LAK on r²SCAN geometries gives an O atom (bonded to 2 In, 1 Ga and 1 Zn; 2.53 Å from the defect) at an O vacancy holding two H (charge 0; as two H on metals; the missing O was bonded to 2 In and 2 Zn; nearest metals Zn at 2.1 Å, In at 2.2 Å, Zn at 2.6 Å, In at 3.2 Å and Ga at 3.4 Å) in low-density non-crystalline InGaZnO4 (mass density 5.24 g/cm³) (remark: such values missed their lab check; a learned potential made the glass; includes a lasting rearrangement of the glass) a ¹⁷O quadrupolar coupling constant C_Q of 0.80 MHz.